Calculated properties

When BaSbTe3 (P212121) is calculated with r²SCAN+rVV10, the Bader volume averaged over Ba sites is 27.5 Å³, the Bader volume averaged over Sb sites is 27.2 Å³ and the Bader volume averaged over Te sites is 41.0 Å³.
When MgInSn3 (Ama2, orthorhombic) is calculated with r2SCAN, the Bader volume averaged over Mg sites is 8.4 Å³, the Bader volume averaged over In sites is 30.6 Å³ and the Bader volume averaged over Sn sites is 35.2 Å³.
When Pr3TaO7 (Cmcm, orthorhombic) is calculated with r2SCAN, the Bader volume averaged over Pr sites is 17.2 Å³, the Bader volume averaged over Ta sites is 8.9 Å³ and the Bader volume averaged over O sites is 14.4 Å³.
We ran r2SCAN on Nb2MnPt3 (Cmmm, orthorhombic) and found that its Bader volume averaged over Nb sites is 13.1 Å³, its Bader volume averaged over Mn sites is 11.0 Å³ and its Bader volume averaged over Pt sites is 18.9 Å³.
When Co4B2S6O25 (P-1, triclinic) is calculated with r²SCAN+U, the Bader volume averaged over Co sites is 9.4 Å³, the Bader volume averaged over B sites is 1.1 Å³, the Bader volume averaged over S sites is 3.4 Å³ and the Bader volume averaged over O sites is 14.4 Å³.
When Zr4AgZn (P4/mmm, tetragonal) is calculated with r2SCAN, the Bader volume averaged over Zr sites is 19.1 Å³, the Bader volume averaged over Ag sites is 24.5 Å³ and the Bader volume averaged over Zn sites is 21.2 Å³.
When SrThP2S8 (P4_2/mbc, tetragonal) is calculated with r²SCAN+rVV10, the Bader volume averaged over Sr sites is 19.1 Å³, the Bader volume averaged over Th sites is 20.3 Å³, the Bader volume averaged over P sites is 10.0 Å³ and the Bader volume averaged over S sites is 29.7 Å³.
When Sm3Ni6Ga2 (Im-3m, cubic) is calculated with r2SCAN, the Bader volume averaged over Sm sites is 19.6 Å³, the Bader volume averaged over Ni sites is 14.1 Å³ and the Bader volume averaged over Ga sites is 16.8 Å³.
When Ba2NiAgN (P4/mmm, tetragonal) is calculated with r2SCAN, the Bader volume averaged over Ba sites is 26.6 Å³, the Bader volume averaged over Ni sites is 19.8 Å³, the Bader volume averaged over Ag sites is 32.3 Å³ and the Bader volume averaged over N sites is 14.6 Å³.
We ran r2SCAN on Cs2AuF6 (C2/m, monoclinic) and found that its Bader volume averaged over Cs sites is 33.1 Å³, its Bader volume averaged over Au sites is 13.2 Å³ and its Bader volume averaged over F sites is 15.5 Å³.
We ran r²SCAN+rVV10 on LiTl2EuCl6 (P2_1/c, monoclinic) and found that its Bader volume averaged over Li sites is 3.7 Å³, its Bader volume averaged over Tl sites is 30.7 Å³, its Bader volume averaged over Eu sites is 16.7 Å³ and its Bader volume averaged over Cl sites is 30.7 Å³.
When YPdAl3 (P21/m) is calculated with r2SCAN, the Bader volume averaged over Y sites is 17.1 Å³, the Bader volume averaged over Pd sites is 31.2 Å³ and the Bader volume averaged over Al sites is 15.0 Å³.
We ran r2SCAN on Ti3Cu3N (Fd-3m, cubic) and found that its Bader volume averaged over Ti sites is 10.3 Å³, its Bader volume averaged over Cu sites is 14.8 Å³ and its Bader volume averaged over N sites is 11.4 Å³.
We ran r2SCAN on body-centered cubic thorium and found that its Bader volume averaged over Th sites is 32.5 Å³.
We ran r2SCAN on Ba2CaAg6 (P6/mmm, hexagonal) and found that its Bader volume averaged over Ba sites is 27.6 Å³, its Bader volume averaged over Ca sites is 16.8 Å³ and its Bader volume averaged over Ag sites is 29.6 Å³.
When PbNi(SeO3)2 (Cmc2_1, orthorhombic) is calculated with r²SCAN+U, the Bader volume averaged over Pb sites is 21.7 Å³, the Bader volume averaged over Ni sites is 9.1 Å³, the Bader volume averaged over Se sites is 14.8 Å³ and the Bader volume averaged over O sites is 13.9 Å³.
When Fr4NpF10 (I4/m, tetragonal) is calculated with r²SCAN+U, the Bader volume averaged over Fr sites is 41.6 Å³, the Bader volume averaged over Np sites is 13.3 Å³ and the Bader volume averaged over F sites is 16.4 Å³.
We ran r2SCAN on KCuRuF6 (C2, monoclinic) and found that its Bader volume averaged over K sites is 20.3 Å³, its Bader volume averaged over Cu sites is 9.9 Å³, its Bader volume averaged over Ru sites is 12.1 Å³ and its Bader volume averaged over F sites is 15.3 Å³.
We ran r2SCAN on La8Al2Si (C2/m, monoclinic) and found that its Bader volume averaged over La sites is 29.7 Å³, its Bader volume averaged over Al sites is 35.6 Å³ and its Bader volume averaged over Si sites is 32.5 Å³.
We ran r2SCAN on Mg4RuPtGe2 (P-6m2, hexagonal) and found that its Bader volume averaged over Mg sites is 6.6 Å³, its Bader volume averaged over Ru sites is 35.4 Å³, its Bader volume averaged over Pt sites is 34.4 Å³ and its Bader volume averaged over Ge sites is 22.2 Å³.
We ran r²SCAN+rVV10 on Sr2LaPaP4 (P2/m, monoclinic) and found that its Bader volume averaged over Sr sites is 19.6 Å³, its Bader volume averaged over La sites is 21.8 Å³, its Bader volume averaged over Pa sites is 21.0 Å³ and its Bader volume averaged over P sites is 33.5 Å³.
We ran r2SCAN on Mo5NiIr4 (P4/mmm, tetragonal) and found that its Bader volume averaged over Mo sites is 12.9 Å³, its Bader volume averaged over Ni sites is 12.7 Å³ and its Bader volume averaged over Ir sites is 16.7 Å³.
When La3Rh2Si3 (Cmcm, orthorhombic) is calculated with r2SCAN, the Bader volume averaged over La sites is 23.3 Å³, the Bader volume averaged over Rh sites is 21.9 Å³ and the Bader volume averaged over Si sites is 21.8 Å³.
When SrZn5 (Cmcm, orthorhombic) is calculated with r2SCAN, the Bader volume averaged over Sr sites is 20.3 Å³ and the Bader volume averaged over Zn sites is 18.4 Å³.
We ran r2SCAN on RbAuO (I4/mmm, tetragonal) and found that its Bader volume averaged over Rb sites is 26.5 Å³, its Bader volume averaged over Au sites is 29.9 Å³ and its Bader volume averaged over O sites is 14.2 Å³.
We ran r2SCAN on Pd2Ga (Pnma) and found that its Bader volume averaged over Pd sites is 16.2 Å³ and its Bader volume averaged over Ga sites is 11.5 Å³.
We ran r²SCAN+U+rVV10 on TlMgMnCl5 (C2/c) and found that its Bader volume averaged over Tl sites is 31.0 Å³, its Bader volume averaged over Mg sites is 5.6 Å³, its Bader volume averaged over Mn sites is 14.1 Å³ and its Bader volume averaged over Cl sites is 31.7 Å³.
We ran r2SCAN on Ba3YIr2O9 (P-3m1, trigonal) and found that its Bader volume averaged over Ba sites is 21.7 Å³, its Bader volume averaged over Y sites is 11.6 Å³, its Bader volume averaged over Ir sites is 11.4 Å³ and its Bader volume averaged over O sites is 12.3 Å³.
We ran r2SCAN on LiBe4P3 (R-3m, rhombohedral) and found that its Bader volume averaged over Li sites is 3.6 Å³, its Bader volume averaged over Be sites is 2.3 Å³ and its Bader volume averaged over P sites is 31.3 Å³.
When Rb2GaTiBr6 (P21/c) is calculated with r²SCAN+U+rVV10, the Bader volume averaged over Rb sites is 29.1 Å³, the Bader volume averaged over Ga sites is 21.7 Å³, the Bader volume averaged over Ti sites is 10.5 Å³ and the Bader volume averaged over Br sites is 38.9 Å³.
We ran r²SCAN+rVV10 on C6H22CuN4O8 (P-1, triclinic) and found that its Bader volume averaged over N sites is 11.9 Å³, its Bader volume averaged over H sites is 3.4 Å³, its Bader volume averaged over Cu sites is 10.4 Å³, its Bader volume averaged over C sites is 6.3 Å³ and its Bader volume averaged over O sites is 16.9 Å³.
We ran r2SCAN on Ir2HfSi (Cmcm) and found that its Bader volume averaged over Ir sites is 19.8 Å³, its Bader volume averaged over Hf sites is 12.3 Å³ and its Bader volume averaged over Si sites is 9.4 Å³.